{"compound": "SnGe9", "space_group": "Imm2, #44", "system": "point defect V(Ge) (q = 0) (site 5 of 5), 30-atom cell, Ge-rich growth conditions", "method": "HSE06 hybrid DFT", "remark": "doubtful: it includes the strain energy of another functional's geometry", "energy of formation [eV]": 3.2}